Computed values

When HfW<sub>4</sub>O<sub>12</sub> (P-1) is calculated with r²SCAN+U, the computed lowest direct bandgap is 1.35 eV.
When CoF2 (P42/mnm) is calculated with r²SCAN+U, the largest altermagnetic splitting between spin-up and spin-down bands is 0.40 eV, the average altermagnetic spin splitting is 0.043 eV and the energy of the lowest non-altermagnetic order relative to the lowest altermagnetic order is 2.2 meV per magnetic atom.
When VO (Pmmn) is calculated with r²SCAN+DMFT at 600 K, the relative DMFT spectral weight of the magnetic ions at the poorer gap edge (taken as 0 for no gap or a gap set by a wide band) is 92 %.
We ran r²SCAN+U on Mg<sub>30</sub>CoAlO<sub>32</sub> (P4/mmm) and found that its enthalpy of formation is -2.98 eV per atom.
We ran r²SCAN+U on Mn4(SeO3)3(TeO3) (Pm) and found that its volumetric mass density is 5.10 g/cm3 and its energy relative to competing phases is 25 meV/atom.
When GeO (C2/m) (no spin) is calculated with r²SCAN+rVV10, the enthalpy of formation is -1.20 eV per atom. As measured, GeO (phase not stated) has a formation enthalpy of -261.9 kJ/mol (298 K).
When Mg<sub>5</sub>Be<sub>7</sub>As<sub>8</sub> (P-42m) is calculated with r²SCAN+rVV10, the shear elastic modulus is 30 GPa and the Young's modulus E is 79 GPa.
When MgIrAs<sub>2</sub>Se<sub>6</sub> (C2/m) is calculated with r²SCAN+rVV10, the volumetric mass density is 5.90 g/cm3, the energy relative to competing phases is 143 meV/atom and the E<sub>coh</sub> is 3.56 eV per atom.